Simulation summary

With DFT (r2SCAN), we obtain for Be<sub>i</sub> in MnNi<sub>15</sub>Zn<sub>4</sub> in P4/mmm a binding energy of one added Be atom of -0.79 eV, a volume that one added Be atom takes up of 10.3 Å³ and a change of the cell's net moment with one Be atom added of -1.28 μB.

Calculations on the point defect Be_i in NdNi6Ge4 in P-6m2 with DFT (r2SCAN) (remark: 4f moments left out) yield a binding energy of one added Be atom of -1.51 eV, a volume that one added Be atom takes up of 14.6 Å³ and a change of the cell's net moment with one Be atom added of 0.00 μB.

With DFT (r2SCAN), we obtain for Be<sub>i</sub> in Fe<sub>7</sub>Co in Im-3m a binding energy of one added Be atom of -2.65 eV, a volume that one added Be atom takes up of 10.6 Å³ and a change of the cell's net moment with one Be atom added of -0.58 μB.

Calculations on Be<sub>i</sub> in SrLaGa<sub>4</sub> in P6/mmm with DFT (r2SCAN) yield a binding energy of one added Be atom of -1.43 eV, a volume that one added Be atom takes up of 7.4 Å³ and a change of the cell's net moment with one Be atom added of 0.00 μB.

With DFT (r2SCAN), we obtain for the point defect Be_i in HoNi2Al5 in Immm (remark: 4f moments left out) a binding energy of one added Be atom of -1.62 eV, a volume that one added Be atom takes up of 9.1 Å³ and a change of the cell's net moment with one Be atom added of 0.00 μB.

With DFT (r2SCAN), we obtain for Be<sub>i</sub> in theta-tantalum(III) nitride in P-6m2 a binding energy of one added Be atom of -3.47 eV, a volume that one added Be atom takes up of 6.1 Å³ and a change of the cell's net moment with one Be atom added of 0.00 μB.

Calculations on interstitial Be in Hf4N3 in R3m with DFT (r2SCAN) yield a binding energy of one added Be atom of -0.82 eV, a volume that one added Be atom takes up of 8.8 Å³ and a change of the cell's net moment with one Be atom added of -2.64 μB.

Calculations on Be<sub>i</sub> in Ni<sub>3</sub>B (trinickel boride) in Pnma with DFT (r2SCAN) (remark: with one B atom pushed out of its site, with the framework broken) yield a binding energy of one added Be atom of -0.68 eV.

Calculations on Be<sub>i</sub> in Ti<sub>4</sub>Ge<sub>3</sub>Si in P2<sub>1</sub>/m with DFT (r2SCAN) yield a binding energy of one added Be atom of -1.81 eV, a volume that one added Be atom takes up of 8.5 Å³ and a change of the cell's net moment with one Be atom added of 0.00 μB.

Calculations on Be<sub>i</sub> in CsC<sub>2</sub>N<sub>5</sub> in C2/c with DFT (r2SCAN) (remark: for that concentration alone) yield a binding energy of one added Be atom of -1.04 eV.

With DFT (r2SCAN), we obtain for Be<sub>i</sub> in Pt<sub>3</sub>Ag<sub>2</sub> in R-3m a binding energy of one added Be atom of 0.72 eV, a volume that one added Be atom takes up of 11.8 Å³ and a change of the cell's net moment with one Be atom added of 0.00 μB.

Calculations on Be<sub>i</sub> in ZrTiN in Pmmn with DFT (r2SCAN) yield a binding energy of one added Be atom of -1.05 eV, a volume that one added Be atom takes up of 9.8 Å³ and a change of the cell's net moment with one Be atom added of 0.00 μB.

With DFT (r2SCAN), we obtain for interstitial Be in HfNb5C6 in C2/m a binding energy of one added Be atom of -2.71 eV, a volume that one added Be atom takes up of 8.9 Å³ and a change of the cell's net moment with one Be atom added of 0.00 μB.

With DFT (r2SCAN), we obtain for Be<sub>i</sub> in Ni<sub>7</sub>PtSi<sub>8</sub> in P-1 (remark: sensitive to the k-mesh) a binding energy of one added Be atom of -0.94 eV.

Calculations on interstitial Be in Re2RhPt8 in C2/m with DFT (r2SCAN) yield a binding energy of one added Be atom of -0.26 eV, a volume that one added Be atom takes up of 10.1 Å³ and a change of the cell's net moment with one Be atom added of 0.00 μB.

Calculations on Be<sub>i</sub> in ZrTiN<sub>2</sub> in R-3m with DFT (r2SCAN) yield a binding energy of one added Be atom of -3.22 eV, a volume that one added Be atom takes up of 8.5 Å³ and a change of the cell's net moment with one Be atom added of 0.00 μB.

Calculations on interstitial Be in A15 Nb3Si in Pm-3n with DFT (r2SCAN) (remark: with the framework broken) yield a binding energy of one added Be atom of -1.92 eV.

With DFT (r2SCAN), we obtain for Be<sub>i</sub> in MoRu<sub>3</sub> in P-6m2 a binding energy of one added Be atom of -1.81 eV, a volume that one added Be atom takes up of 9.5 Å³ and a change of the cell's net moment with one Be atom added of 0.00 μB.

With DFT (r2SCAN), we obtain for Be<sub>i</sub> in α-strontium metasilicate in C2/c (remark: with the framework broken) a binding energy of one added Be atom of -2.72 eV.

Calculations on interstitial Be in TaRh4Zn3 in P4/mmm with DFT (r2SCAN) yield a binding energy of one added Be atom of -1.79 eV, a volume that one added Be atom takes up of 11.1 Å³ and a change of the cell's net moment with one Be atom added of 0.00 μB.

Calculations on Be<sub>i</sub> in Ni<sub>7</sub>B<sub>3</sub> in P6<sub>3</sub>mc with DFT (r2SCAN) (remark: with one B atom pushed out of its site, with the framework broken) yield a binding energy of one added Be atom of -0.87 eV.

Calculations on Be<sub>i</sub> in Pt<sub>3</sub>Si<sub>2</sub> in Cmcm with DFT (r2SCAN) yield a binding energy of one added Be atom of 0.11 eV, a volume that one added Be atom takes up of 6.1 Å³ and a change of the cell's net moment with one Be atom added of 0.00 μB.

With DFT (r2SCAN), we obtain for Be<sub>i</sub> in HfTi<sub>5</sub>C<sub>4</sub> in C2/m a binding energy of one added Be atom of -1.16 eV, a volume that one added Be atom takes up of 7.6 Å³ and a change of the cell's net moment with one Be atom added of 0.00 μB.

With DFT (r2SCAN), we obtain for Be<sub>i</sub> in Ni<sub>5</sub>Ge<sub>3</sub> in C2/c (remark: with one Ni atom pushed out of its site, with the framework broken) a binding energy of one added Be atom of -0.34 eV.